{"compound": "4H-SiC", "system": "Re on the Si site, 4H, Q = +1, total spin 1, on Si_k, approximately C_3v site symmetry", "method": "DFT-HSE06", "integrated spin density summed over all C sites [electrons]": 0.26, "integrated spin density summed over all Re sites [electrons]": 1.43, "integrated spin density summed over all Si sites [electrons]": 0.30}